Computed values

According to r²SCAN+rVV10, the removal of one surface atom as SiF4(g) on reconstructed α-cristobalite SiO2(101) with NH2, after adsorbing 3.7 HF per nm² (simulation cell with a 1.63 nm² cross-section parallel to the surface) (remark: not checked against measurements; an upper bound; the surface is metastable, as it has a lower form) has an E_rem, lowest value among the sites found, any ligands sourced from the surface of 9.62 eV. At the rev-vdW-DF2//r²SCAN+rVV10 level, the removal of one surface atom as NF3(g) on initially bare cubic TaN(100), after adsorbing 20.8 F per nm² (0.77 nm² cell) (remark: not checked against measurements; a rebuilt layer, which a real surface needn't reach; an upper bound; r2SCAN+rVV10's magnetism here may be an artefact; the slab may be too thin; the starting surface has a lower form) shows an E_rem, lowest value among the sites found, any ligands sourced from the surface of 14.31 eV. At the HSE06//r²SCAN+rVV10 level, the removal of one surface atom as AlF3(g) on AlN(10-10), with one OH on each top Al and one H on each top N, after adsorbing 8.6 HF per nm² (0.93 nm² cell) (remark: not checked against measurements; a rebuilt layer, which a real surface needn't reach; an upper bound; the starting surface has a lower form) shows an E_rem, lowest value among the sites found, any ligands sourced from the surface of 3.38 eV. At the r²SCAN+rVV10 level, the removal of one surface atom as ZrF4(g) on rearranged form of bare monoclinic ZrO2(001), after replacing 11.2 O per nm² by 2 F each (1.07 nm² cell) (remark: not checked against measurements; a rebuilt layer, which a real surface needn't reach; an upper bound) shows an E_rem, lowest value among the sites found, any ligands sourced from the surface of 6.07 eV.